Computed values

the bcc Ta(110) / MnP-type NiSi(010) junction (from bottom to top, interface supercell of 11:3 surface cells, strain no more than 0.8%, close-packed rows 7° off those of the crystal before) was studied in r2SCAN (remark: this method missed its lab check; an idealized interface; a lower structure may exist), where its work of adhesion between lower Ta and upper NiSi equals 4.14 J/m^2. Within r2SCAN, the bcc Ta(110) / bcc Mo(110) junction (listed bottom to top, strain ≤ 2.4%, close-packed rows parallel) (remark: this method missed its lab check; an idealized interface) is found to have a Wad of the Ta/Mo interface with Ta below of 6.04 J/m^2. Within PBEsol, the bcc W(110) / C49 ZrSi2(001) junction (listed from the bottom up, matched at 12:3 surface cells, strained by up to 2.2%, each crystal's close-packed rows turned from the last one's by 17°) (remark: the same calculation in r2SCAN missed its lab check; an idealized interface) is found to have a work of adhesion between lower W and upper ZrSi2 of 3.91 J/m^2. Within RPBE, the Mo-terminated A15 Mo3Al(001) / 4 atomic planes of hcp Ru(0001) / Mo-terminated A15 Mo3Al(001) junction (stacking sequence from the bottom, 4:15:4 surface-cell match, coherency strain at most 2.3%, relative azimuthal rotation of close-packed rows between neighbours 14° then 14°) (remark: the same calculation in r2SCAN missed its lab check; an idealized interface; a layer is distorted or partly rebuilt; a lower structure may exist) is found to have a work of adhesion Wad between the Ru layer and the top Mo3Al layer of 4.12 J/m^2.